A Br_Te center in NbMoSe₂Te₂ [P6̄m2] (1 of 8 replaced) was studied in r²SCAN+rVV10 (remark: doubtful: the cells may differ in a second way, such as a distortion that only some of them made, so their differences needn't come from the stated change), where its density of states within about 0.4 eV of the Fermi level equals 0.368 states/eV per atom.